compound  symmetry  case  method  result
rutile hafnium dioxide  P4$_2$/mnm  $\mathrm{O_{i}}$  DD-RSH-CAM  transition level above valence band (0/-2) 3.21 eV; transition level below conduction band (0/-2) 3.65 eV
barium cadmium tantalate  P$\bar{3}$m1  $\mathrm{V_{Ta}}$  r2SCAN with HSE06 band edges  transition level above valence band (+1/0) 0.91 eV; transition level below conduction band (+1/0) 4.18 eV; transition level above valence band (0/-1) 1.67 eV; transition level below conduction band (0/-1) 3.42 eV; transition level above valence band (-1/-5) 2.48 eV; transition level below conduction band (-1/-5) 2.61 eV